CdAlAsS (No. 160)
functional: PBEsol on HSE06 bands + spin-orbit coupling
remark: doubtful
directionally averaged electron mobility at 300 K: 788.7 cm²/Vs
μ_e,ab (300 K): 736.7 cm²/Vs
electron mobility along the c axis at 300 K: 892.7 cm²/Vs
Tr(μ_h)/3 at T = 300 K: 125.8 cm²/Vs
μ_h (⊥ c, 300 K): 170.0 cm²/Vs
out-of-plane (c-axis) hole mobility at 300 K: 37.17 cm²/Vs